At the HSE06 level, spinel cadmium indate (+2.4% (111) biaxial strain) shows a lattice constant a of 9.277 Å, a density of 6.765 g/cm³, a mean distance to the nearest neighbour of 2.197 Å, a shortest distance from Cd to its first shell of neighbours of 2.202 Å, a longest distance from Cd to its first shell of neighbours of 2.237 Å and a strain normal to the (111) plane of -2.022 %. Experimentally, unstrained CdIn2O4 (spinel, Fd-3m) has a = 9.115 Å and a density of 6.92 g/cm³ (powder).

According to PBEsol+DMFT, SrOsRuO$_6$ (#149) has a largest lasting moment of a d shell in the paramagnet of 0.178 μB and a largest instantaneous moment of a d shell of 1.473 μB.

At the HLE16 level, BaB$_2$GeO$_6$ (#148) shows a mean electronic relative permittivity of 2.829, a long-wavelength refractive index (mean over directions) of 1.682 and a birefringence (extraordinary less ordinary index) of -0.118.

At the v2-sregTM level, SnSiGe$_2$ (#156) (4.5 GPa) shows a density of states within about 0.2 eV of the Fermi level of 0.087 states/eV per atom.

At the r²SCAN+D4 level, Cd$_5$ZnSeS$_3$Te$_2$ (#8) (-1% (010) biaxial strain) shows an energy relative to the unstrained cell of 1.313 meV/atom and a mean in-plane stress, positive in tension of -0.751 GPa.

At the LDA level, Ir$_2$Al$_2$Ge (#164) (remark: doubtful: it includes the strain energy of another functional's geometry) shows an energy of formation of -0.58 eV per atom.

At the r2SCAN level, wolframite-type ScNbO4 (P2/c) shows a shortest distance from Nb to another atom of 1.882 Å.

According to PBEsol, CaPd$_2$Zn$_2$ (#69) has a lattice constant c of 11.35 Å, a density of 6.983 g/cm³, a mean distance to the nearest neighbour of 2.643 Å and a mean distance from Ca to its 16 nearest neighbours of 3.298 Å.

At the PBEsol level, Ba$_2$SiSe$_4$ (#11) shows a static permittivity of 15.3.

At the AM05 level, Ca$_2$MgGa$_3$ (#166) shows a volume of 21.5 Å³ per atom.

According to mBJ, strontium carbonate (#160) ((11-20) plane strained biaxially by -2.25%, remaining dimensions unchanged) has a calculated band gap of 6.95 eV.

According to r2SCAN, bismuth tetratitanate (#12) (-0.5% uniaxial deformation along [010]) has a calculated smallest direct gap of 2.948 eV.

At the DD-RSH-CAM level, sphalerite zinc telluride (-1.2% uniaxial deformation along [001]) shows a calculated band gap of 2.39 eV. In experiments on unstrained ZnTe (F-43m), the band gap is 2.26 eV (298 K).

At the HSE06 level, YLu$_3$S$_8$ (#1) shows a calculated smallest direct gap of 3.144 eV.

According to SCAN0, Mg$_3$Hg$_2$Te$_5$ (#160) has a calculated band gap of 1.81 eV.

According to HSE06, K2PbS2O8 (R-3m) has an energy of formation of -1.75 eV per atom.